DFT results

amorphous oxide with a metal composition of In:Ga:Zn = 3:1:2, O atom (bonded to 2 In and 1 Zn; 3.81 Å from the defect) at an O vacancy (charge +2; the missing O was bonded to 2 In and 2 Zn; nearest metals Zn at 2.1 Å, In at 2.4 Å, In at 2.5 Å, Zn at 2.5 Å and In at 3.2 Å) by r2SCAN meta-GGA (remark: not checked against measurements; a learned potential made the glass; without the cell's charged background, about 0.2 eV higher per unit of positive charge; with the core hole its sign may differ) -> initial-state O 1s binding-energy shift (relative to its element's mean in the defect-free film) -0.10 eV, initial-state O 1s binding-energy shift (relative to the same atom without the defect) 0.01 eV
a-Al2O3 (7.2 OH/nm²), MoO2Cl2 adsorbed on a full inhibitor layer of 2,2,6,6-tetramethyl-3,5-heptanedione (enol) (bound by Hthd + OH* → C11H19O2* + H2O; 1.8 per nm²), less one molecule per cell,, 1.11 nm² cell, gas at 10 Pa by transition-state theory on optB88-vdW//r2SCAN+rVV10 (remark: not checked against measurements; one patch of a glass that a learned potential made; the slab has a lower form; with estimated vibrations) -> log10 of the equilibrium fractional coverage by the intact molecule, ignoring reactions (400 °C) -0.8
alpha-Ti (P63/mmc) by PBEsol + Boltzmann transport (remark: the lattice has imaginary phonons at 295 K in one or more functionals; the mean free path is too short for Boltzmann transport to be reliable) -> phonon-limited resistivity at 295 K (along a) 49.0 μΩ cm, phonon-limited resistivity at 295 K (along c) 47.0 μΩ cm, phonon-limited resistivity at 295 K (averaged over directions) 48.3 μΩ cm
surface of dried amorphous SiO2, with exposed Si atoms under strain and 1.4 free OH per square nanometre, C atom (bonded to 2 H, O and C) of intact adsorbed BuOH, coverage 0.69 per nm² by PBEsol ΔSCF on r2SCAN+rVV10 geometries (remark: not checked against measurements; one small patch, and a learned potential made the glass; the surface is metastable, as it has a lower form) -> core-level C 1s binding-energy shift (relative to C bonded to 2 H, O and C in gaseous BuOH) 1.03 eV
bare ruthenium(0001), reaction Hf(NMe2)4 → C8H23HfN4* + H* (by C-H scission; Hf(NMe2)4 = tetrakis(dimethylamido)hafnium) at a full inhibitor layer of thiophene (bound by thiophene → C4H4S*; 2.5 per nm²), 1.57 nm² cell by rev-vdW-DF2//r2SCAN+rVV10 (remark: not checked against measurements) -> transition-state energy (relative to the separated reactants) -0.30 eV, activation barrier (from the adsorbed state) 0.50 eV, shift of the transition-state energy by the inhibitor (inhibited less uninhibited surface, each at its best site) 2.54 eV, reaction energy (from the separated reactants to the adsorbed products) -0.47 eV
clean AlN(10-10), Mo atom (bonded to 2 O and 2 Cl, and to N of the surface) of intact adsorbed MoO2Cl2, coverage 1.08 per nm² by r2SCAN on r2SCAN+rVV10 geometries (remark: partly dissociated, with a bond stretched by over 18%; at best metastable, as a reacted form is lower; less sure, as electrons probably drifted into a level that the hole pulls down) -> Bader charge of Mo (with the core hole, counting its charge) 2.11 e, adsorbate's gain of Bader electrons with the core hole (which overstates the charge transfer) 0.73
activated complex of the gas-phase reaction in which SiHCl3 silylates Rh(CH2CHCH2)3 to yield Rh(CH2CHCH2)2(SiCl3) and CH3CHCH2, singlet path by ωB97X-D3(BJ) -> magnitude of the imaginary frequency 749 cm-1, Rh-H distance (additional bond between the two reactants) 1.56 Å, Rh-H Mayer bond order (additional bond between the two reactants) 0.51, C-Si distance (additional bond between the two reactants) 2.87 Å, C-Si Mayer bond order (additional bond between the two reactants) 0.12, total Hirshfeld charge on the first reactant's atoms 0.20 e
Cu(110) with one Cu atom 2.5 Å below the surface replaced by Pt by RPBE on rescaled rev-vdW-DF2 geometries (remark: the same calculation in rev-vdW-DF2 missed its lab check on pure metals; run without spin, though it may be magnetic) -> substitution energy (Pt taken from solid Pt, Cu returned to solid Cu) -0.47 eV, segregation energy (from the like site 3.7 Å deep, negative if this site is favored) 0.16 eV
AlAs (F-43m), perfect 60° dislocation, Burgers vector 1/2⟨110⟩, line along ⟨110⟩, glide plane (111), core structure: glide set, with a 5/7 ring and a single period, dipole array with cores 20 Å apart by dielectric-dependent r2SCAN hybrid on r2SCAN geometries (remark: not checked against measurements) -> line energy (core and elastic parts, mean of the Al and As cores) 1.069 eV/Å
gas-phase reaction WF5(OEt) → WF5 + OEt by ωB97M-V//PBE0-D3(BJ) (remark: not checked against measurements; unsure, as CCSD(T) disagrees) -> bond dissociation enthalpy at 298 K 362.1 kJ/mol, Gibbs energy of reaction at 298 K and 1 bar 302 kJ/mol, Gibbs energy of reaction at 500 K and 1 bar 260 kJ/mol, Gibbs energy of reaction at 700 K and 1 bar 219 kJ/mol
layered hexagonal AlN alloyed with Sc (50% of the cation sublattice), flat layers imposed, clamped to the wurtzite phase's (0001) plane at -2% biaxial strain, one quasi-random Al24Sc24N48 cell by r2SCAN meta-GGA (remark: not checked against measurements) -> energy relative to the wurtzite film 213.1 meV per formula unit
hydrogenated a-SiCN containing 39 atom % H (Si36N22C28H54 supercell), one N2 molecule, at one cell's bottleneck, centred 2.04 Å from the nearest atom of the undisturbed glass, closest contact N to H 2.09 Å by r2SCAN on r2SCAN+rVV10 geometries (remark: not checked against measurements; the glass is a bond-switching model; the top is approximate, as no saddle converged) -> barrier to permeation (highest point of the easiest path through the glass, relative to the free gas) 0.69 eV, barrier to diffusion (highest point of the easiest path through the glass, relative to the lowest site) 0.56 eV
amorphous oxide with a metal composition of In:Ga:Zn = 3:2:1, In atom (bonded to 5 O; 3.44 Å from the defect) at an O vacancy holding one H (charge +1; as H on metal; the missing O was bonded to 2 In, 1 Ga and 1 Zn; nearest metals Ga at 1.9 Å, Zn at 2.5 Å, In at 2.7 Å, In at 3.1 Å and In at 3.6 Å) by HSE06 on r2SCAN geometries (remark: such values missed their lab check, which had only other elements; a learned potential made the glass) -> quadrupole coupling C_Q of ¹¹⁵In 169 MHz
EDA-assisted Si–Si hydrolysis step in aqueous silicon etching (cluster model SiH(SiH3)2-SiH3), 3 further explicit waters, etchant at 1 mol/L, associative path by LC-ωPBE-D3(BJ)/SMD//B3LYP-D4 (remark: this method missed its lab check) -> Gibbs energy of the product complex relative to the separated reactants (25 °C) -25.3 kJ/mol
gas-phase dissociative electron attachment e⁻ + AlMe2(SH) → AlMe2⁻ + SH by B2GP-PLYP-D3(BJ)//ωB97X-D3(BJ) (remark: not checked against measurements) -> thermochemical threshold energy at 0 K 3.35 eV
a Ga dangling bond (backed by three As) near the interface of HfO2 on GaAs(110), 1.0 Å into the GaAs from interface 2, the lower (110) face of GaAs against HfO2, total charge 0, reaction: Ga• + H2 → Ga-H + H by r2SCAN meta-GGA (remark: one path at one site in one model; the released atom ends up bonded, not free; not checked against measurements) -> energy of the initial state relative to the neutral dangling bond alone and H2 in the gas 0.30 eV, energy of the transition state relative to the neutral dangling bond alone and H2 in the gas 0.82 eV, energy of the final state relative to the neutral dangling bond alone and H2 in the gas 0.24 eV, reaction energy from separated reactants to separated products 1.57 eV
dissociation of adsorbed SiBr2I2 into SiBrI2* and Br* on Si-terminated t-MoSi2(112) (tetragonal) by rev-vdW-DF2 (remark: this method missed its lab check; the barrier may be far too high, as the path may not begin at the reactant's lowest pose; the saddle is mainly another motion than the bond's breaking) -> energy of the transition state relative to the gas-phase reactant -0.49 eV
clean Si(100)-p(2×2) with buckled dimers, C atom (in C9H24HfN3; bonded to 2 H, N and C; one of 3 alike) of the adsorbed product of the step Hf(NEtMe)4 → Hf(NEtMe)3* + NEtMe*, coverage 0.85 per nm² by r2SCAN ΔSCF on r2SCAN+rVV10 geometries (remark: not checked against measurements; the product may have lower forms) -> core-level C 1s binding-energy shift (relative to C bonded to 2 H, N and C in gaseous Hf(NEtMe)4) 0.16 eV, initial-state part of the C 1s shift (relative to C bonded to 2 H, N and C in gaseous Hf(NEtMe)4) 1.95 eV, final-state (screening) part of the C 1s shift (relative to C bonded to 2 H, N and C in gaseous Hf(NEtMe)4) -1.79 eV
a free-standing (101) film of 3 cation layers cut from tetragonal (P42/nmc) Hf0.5Zr0.5O2, indexed on a 3.6 × 3.6 × 5.2 Å cell, Hf and Zr in alternate planes, with 4 H2O taken up on each face per 45 Å² cell by HSE06 on r2SCAN+rVV10 geometries (remark: not checked against measurements; it may have no barrier to the lower form; sensitive to the arrangement of H; only metastable; the k-mesh can miss a band edge) -> electron affinity (from the bulk band edge, face with the higher vacuum level) 0.61 eV, electron affinity (from the bulk band edge, face with the lower vacuum level) 0.57 eV
the gas-phase dissociation TaCl4I⁺ → TaCl4⁺ + I by ωB97M-V//ωB97X-D3(BJ) (remark: not checked against measurements) -> dissociation energy at 0 K 0.06 eV
two-atom system of uncharged Cl and Fe in free space, lowest electronic state found, head-on collision, by centre-of-mass energy by scalar-relativistic PBE0 (remark: not checked against measurements) -> distance of closest approach (at 1 eV) 1.574 Å, distance of closest approach (at 3 eV) 1.506 Å, distance of closest approach (at 10 eV) 1.358 Å, distance of closest approach (at 30 eV) 1.153 Å, distance of closest approach (at 100 eV) 0.891 Å, distance of closest approach (at 300 eV) 0.690 Å
O-covered Ru2Al3(110) (Os2Al3 structure type), 7.7 O atoms nm⁻², random deposition followed by annealing, mean of 2 samples, 155 Å² surface cell by r2SCAN + Boltzmann transport (remark: this method missed its lab check on pure metals) -> diffuseness 1 - p of electron scattering (share of drift momentum lost, 0 if specular) 0.769, added resistivity times thickness per surface of a thick film (averaged over current directions) 39.17 μΩ cm nm, added resistivity times thickness per surface of a thick film (current along [1-10]) 24.58 μΩ cm nm, added resistivity times thickness per surface of a thick film (current along [001]) 53.75 μΩ cm nm
the reaction CH3CO* → CH3C* + O* on Al/Co-terminated CoAl(110) by RPBE//rev-vdW-DF2 (remark: not checked against measurements) -> reaction energy (each species adsorbed separately) -0.72 eV
CH2F2 on the hydroxylated (-111) facet of monoclinic-phase ZrO2 bearing 4.5 bridging OH nm⁻², coverage 0.75 per nm², intact by HSE06-D3//r2SCAN+rVV10 (remark: not checked against measurements) -> adsorption energy (negative if bound) -0.55 eV
gaseous Lu(OH), name: hydroxolutetium by ωB97M-V without VV10//ωB97X-D3(BJ) (remark: not checked against measurements) -> mean static electronic polarizability 15.8 Å³
Si-H cleavage by OH⁻(aq) in SiH(SiH3)2-H (cluster model for Si), 2 further explicit waters, etchant at 1 mol/L, an alternative to the lowest path found, associative path by ωB97M-V/C-PCM//B3LYP-D4 (remark: this method missed its lab check) -> Gibbs energy barrier at 25 °C (largest rise from the reactants or any minimum reached first) 63.5 kJ/mol
free-standing (011) slab of polar orthorhombic (Pca21) HfO2 with 8 cation layers, polar axis c, with 3 HF taken up on each face per 37 Å² cell by r2SCAN+rVV10 (remark: not checked against measurements) -> mean cation Bader charge in cation layer 7 (counted from the polarization's positive face) 2.67 e, mean cation Bader charge in cation layer 8 (counted from the polarization's positive face) 2.71 e
clean (110) surface of tungsten, O atom (in C5MoO5; bonded to C; one of 3 alike) of the adsorbed product of the step Mo(CO)6 → Mo(CO)5* + CO*, coverage 0.88 per nm² by PBEsol ΔSCF on r2SCAN+rVV10 geometries (remark: its lab check passed, but had no case like this; the product may have lower forms; a charge-transfer final state, so the main line may lie higher) -> core-level O 1s binding energy (from the Fermi level, calibrated to one measured line) 532.45 eV
Ruddlesden-Popper phase Ca2TiO4, (001) film at -2% biaxial strain, space group Pbca, the ideal Ruddlesden-Popper cell's axes a ≤ b by DFT-LDA (remark: the same calculation in r2SCAN+rVV10 missed its lab check; r2SCAN+rVV10 missed a lab check of how strain shifts anatase's soft mode) -> soft-mode frequency along a 113 cm-1, soft-mode frequency along b 113 cm-1, soft-mode frequency along c 318 cm-1, soft-mode share of the ionic permittivity along a 0.29, soft-mode share of the ionic permittivity along b 0.29, soft-mode share of the ionic permittivity along c 0.13
gaseous TaMeCl3, name: trichloro(methyl)tantalum by ωB97X-D3(BJ) -> zero-point energy 1.051 eV, lowest harmonic wavenumber 78 cm-1, highest harmonic wavenumber 3124 cm-1
Ba (Cmcm), r2SCAN structure, axes a < c < b by LAK + Boltzmann transport with a constant mean free path (remark: the same calculation in r2SCAN missed its lab check; the structure isn't fully relaxed; the lattice has imaginary phonons at 295 K in one or more functionals) -> ordinary weak-field Hall coefficient at 295 K (negative if electron-like) (field along a) 1.82 ×10⁻¹⁰ m³/C, ordinary weak-field Hall coefficient at 295 K (negative if electron-like) (field along b) 7.97 ×10⁻¹⁰ m³/C, ordinary weak-field Hall coefficient at 295 K (negative if electron-like) (field along c) 23.8 ×10⁻¹⁰ m³/C, ordinary weak-field Hall coefficient at 295 K (negative if electron-like) (averaged over directions) 11.2 ×10⁻¹⁰ m³/C
Fe (bcc) Sigma 11 CSL grain boundary (symmetric tilt, plane (113), rotation axis [1-10]) by DFT (PBEsol) (remark: the same calculation in r2SCAN missed its lab check) -> grain boundary energy 1.779 J/m²